Computed values

rhombohedral O$_{12}$S$_3$Sc$_2$ (space group R-3c), neutral S vacancy, sulfur-rich environment by r2SCAN meta-GGA -> change of net moment 0.0 μB
(0001) trigonal As$_2$Cd$_2$Sr surface (space group P-3m1), top layer Cd, then As, from the bulk band edges by HSE06 hybrid DFT -> electron affinity 3.3 eV
tetragonal ordered CuIn$_{0.5}$Al$_{0.5}$Se$_2$ (space group I-4), antisite In on the Al sublattice, at the chemical potential limit most favorable to the defect by r2SCAN with HSE06 band edges -> formation energy with Fermi level in mid gap 0.07 eV
(001) orthorhombic In$_2$Ir surface (space group Fddd), top layer In, then Ir by r2SCAN meta-GGA -> work function 4.3 eV
ZnGeAsP (space group Cc), Ge on Zn's site, in the growth that favours it most by r2SCAN with HSE06 band edges (remark: further charges may be stable) -> formation energy with Fermi level at valence band top (charge +2) -0.13 eV, formation energy with Fermi level at valence band top (charge +1) 0.79 eV, formation energy with Fermi level at valence band top (charge 0) 1.98 eV
Cr$_3$Ge$_{0.5}$Ir$_{0.5}$ (space group Pm-3n), random alloy by r2SCAN meta-GGA -> volume 13 Å³/atom
Lu$_{0.125}$Y$_{0.875}$VO$_3$ (space group Pnma), random alloy by HSE06 hybrid DFT -> calculated band gap 2.4 eV
tetragonal AlCuGeS$_4$ (space group I-4), antisite Cu on the Al sublattice by HSE06 hybrid DFT (remark: further charges may be stable) -> transition level above valence band (0/-1) 0.71 eV, transition level below conduction band (0/-1) 2.26 eV, transition level above valence band (-1/-2) 1.61 eV, transition level below conduction band (-1/-2) 1.36 eV